Calculated properties

* chalcopyrite-ordered GaInAs$_2$, neutral V$_\text{As}$ defect, As-rich: r2SCAN+rVV10 defect formation energy (no ionic relaxation) 3.38 eV
* GeNb3S6 (P63/mcm), neutral Nb vacancy, site 2a at 0 0 0.25, Nb-rich: DFT (r2SCAN) defect formation energy (no ionic relaxation) 6.43 eV, total magnetic moment change ΔM 0.0 μB
* Ni$_3$Ta$_4$S$_{16}$ (C2/m), neutral V$_\text{Ta}$ defect, site 4i at 0.28 0 0.41, Ta-rich: r2SCAN+rVV10 (remark: Another defect let the crystal relax to a form that is 6 meV per atom lower, so the crystal may be unstable, though in a metal so small a gain may come from the sampling of k-points) defect formation energy (no ionic relaxation) 7.20 eV, total magnetic moment change ΔM 0.0 μB
* ZnBr$_2$ (I4$_1$/acd), neutral V$_\text{Zn}$ defect, Zn-rich: r2SCAN+rVV10 defect formation energy (no ionic relaxation) 5.20 eV, total magnetic moment change ΔM 2 μB
* zircon-type TaBO$_4$, neutral V$_\text{Ta}$ defect, Ta-rich: DFT (r2SCAN) defect formation energy (no ionic relaxation) 20.95 eV, total magnetic moment change ΔM 1 μB
* SnCdAg$_2$Se$_2$S$_2$ (Fmm2), neutral V$_\text{Sn}$ defect, Sn-rich: r2SCAN+rVV10 (remark: ends as Se on Sn's site beside a vacancy of Se) defect formation energy (no ionic relaxation) 5.49 eV, total magnetic moment change ΔM 0.0 μB
* BiCuO3 (Pnma), neutral O vacancy, site 8d at 0.17 0.5 0.82, O-rich: DFT (r2SCAN) defect formation energy (no ionic relaxation) 2.29 eV, total magnetic moment change ΔM 0.0 μB
* C$_4$H$_4$O$_2$N$_2$ (P-1), neutral V$_\text{H}$ defect, site 2i at 0.47 0.54 0.75, H-rich: r2SCAN+rVV10 defect formation energy (no ionic relaxation) 2.79 eV, total magnetic moment change ΔM 1 μB
* 6H-IrSrO$_3$, neutral V$_\text{Ir}$ defect, site 8f at 0.02 0.34 0.15, Ir-rich: DFT (r2SCAN) defect formation energy (no ionic relaxation) 3.93 eV, total magnetic moment change ΔM 3.5 μB
* C15 Laves phase Pt$_2$Ba, neutral V$_\text{Ba}$ defect, Ba-rich: DFT (r2SCAN) defect formation energy (no ionic relaxation) 2.59 eV, total magnetic moment change ΔM 0.0 μB
* RhYGe$_2$ (Immm), neutral V$_\text{Y}$ defect, site 4i at 0 0 0.21, Y-rich: DFT (r2SCAN) defect formation energy (no ionic relaxation) 4.50 eV, total magnetic moment change ΔM 0.0 μB
* InCu$_2$Sc$_2$ (P4/mbm), neutral V$_\text{In}$ defect, In-rich: DFT (r2SCAN) (remark: ends as Cu on In's site beside a vacancy of Cu) defect formation energy (no ionic relaxation) 3.04 eV, total magnetic moment change ΔM 0.0 μB
* LaNi2AsN (Cmcm), neutral La vacancy, La-rich: DFT (r2SCAN) defect formation energy (no ionic relaxation) 6.57 eV, total magnetic moment change ΔM 0.0 μB
* HfNbO4 (P21/c), neutral Hf vacancy, Hf-rich: DFT (r2SCAN) defect formation energy (no ionic relaxation) 8.92 eV, total magnetic moment change ΔM 0.0 μB
* InRhCa (Pnma), neutral V$_\text{In}$ defect, In-rich: DFT (r2SCAN) (remark: ends as Rh on In's site beside a vacancy of Rh) defect formation energy (no ionic relaxation) 2.69 eV, total magnetic moment change ΔM 0.0 μB
* alpha-Bi$_2$O$_5$Se, neutral V$_\text{Bi}$ defect, site 4c at 0.38 0.25 0.47, Bi-rich: r2SCAN+rVV10 defect formation energy (no ionic relaxation) 8.56 eV, total magnetic moment change ΔM 1 μB
* Al$_4$IrNiCo$_2$ (R-3m), neutral V$_\text{Al}$ defect, site 6c at 0 0 0.37, Al-rich: DFT (r2SCAN) (remark: ends as Co on Al's site beside a vacancy of Co) defect formation energy (no ionic relaxation) 3.40 eV, total magnetic moment change ΔM 0.5 μB
* NiSc$_3$Si$_3$ (C2/m), neutral V$_\text{Sc}$ defect, site 4i at 0.24 0 0.23, Sc-rich: DFT (r2SCAN) defect formation energy (no ionic relaxation) 3.60 eV, total magnetic moment change ΔM 0.0 μB
* Ga$_4$HgAs$_4$Se (R3m), neutral V$_\text{As}$ defect, site 3a at 0 0 0.05, As-rich: r2SCAN+rVV10 (remark: ends as Hg on As's site beside a vacancy of Hg) defect formation energy (no ionic relaxation) 3.91 eV, total magnetic moment change ΔM 1 μB
* Y3ScSb2 (Ibam), neutral Y vacancy, site 4a at 0 0 0.25, Y-rich: r2SCAN+rVV10 defect formation energy (no ionic relaxation) 1.42 eV, total magnetic moment change ΔM -1.9 μB
* RbNdP4O12 (C2/c), neutral O vacancy, site 8f at 0.1 0.38 0.44, O-rich: DFT (r2SCAN) defect formation energy (no ionic relaxation) 5.52 eV, net magnetic moment change without the 4f contribution 0.0 μB
* AgSrTeF (P4/nmm), neutral V$_\text{Sr}$ defect, Sr-rich: DFT (r2SCAN) defect formation energy (no ionic relaxation) 6.38 eV, total magnetic moment change ΔM 0.0 μB
* Zr$_3$Ba$_4$O$_{10}$ (I4/mmm), neutral V$_\text{O}$ defect, site 4e at 0 0 0.21, O-rich: DFT (r2SCAN) defect formation energy (no ionic relaxation) 6.80 eV, total magnetic moment change ΔM 0.0 μB
* Al$_3$GaN$_4$ (Pm), neutral V$_\text{N}$ defect, site 1b at 0.87 0.5 0.83, N-rich: DFT (r2SCAN) defect formation energy (no ionic relaxation) 5.48 eV, total magnetic moment change ΔM 1 μB